Calculated properties

[r²SCAN+SOC] La3Au2Si4 (space group C2/m): mean atomic volume = 22.8 Å³/atom
[HSE06+D3(BJ)] antimony selenobromide (SbSeBr) (space group P3m1), P3m1 configuration, 25% heteroatomic pairs: near-Fermi-level density of states (DOS, window half-width ≈ 0.4 eV) = 0.304 states/eV per atom
[PBEsol] CoNi7 (space group Fm-3m), -0.5% biaxial strain parallel to (001): mean atomic volume = 10.3 Å³/atom
[WC] Ba3MoN3 (space group Cmcm) (remark: doubtful: it includes the strain energy of another functional's geometry): enthalpy of formation = -1.02 eV per atom
[PET-OMat-S (machine-learned potential)] AuGeSb (space group F-43m): polycrystalline longitudinal sound velocity = 3.201 km s⁻¹, transverse elastic wave velocity in the polycrystal = 0.842 km s⁻¹, Debye temperature from elastic wave velocities = 99.05 K
[rev-vdW-DF2] phosphorus pentachloride (PCl5) (space group P4/nmm): enthalpy of formation = -0.68 eV per atom; vs experimental value: PCl5 (P4/n): formation enthalpy = -106 kcal/mol, or -0.7661 eV/atom (relative to white phosphorus)
[HSE06] Ca2Pt (space group Fm-3m): near-Fermi-level density of states (DOS, window half-width ≈ 0.2 eV) = 0.242 states/eV per atom, ⟨vF⟩ = 5.557 10⁵ m/s
[r2SCAN] CrCo3S4 (space group P-43m), -1% biaxial strain parallel to (001): theoretical VBM–CBM gap = 0.00 eV
[PBEsol] OsIn2 (space group Fddd): mean atomic volume = 18.1 Å³/atom
[PBEsol] HfCrIr2 (space group P2/m): mass density = 17.20 g/cm3, ⟨dNN⟩ = 2.530 Å, unit-cell edge length a = 4.495 Å, unit cell dimension b = 2.846 Å, c lattice constant = 9.300 Å, β angle of the conventional unit cell = 93.71 deg
[OFR2] PbCdSSe (space group P2/m) (remark: doubtful: it includes the strain energy of another functional's geometry): enthalpy of formation = -0.57 eV per atom
[SCAN] CN2OSe2 (space group P212121): theoretical VBM–CBM gap = 1.25 eV